Simulation summary

Sr4IrPd (C2/c) was studied in PBEsol, where its lowest zone-centre optic mode frequency (negative when imaginary) equals 15.79 1/cm.